Calculated properties

NiScC2 (space group P4/nmm, no. 129)
functional: r2SCAN meta-GGA
mean interband ε2 from 800 to 2500 nm: 15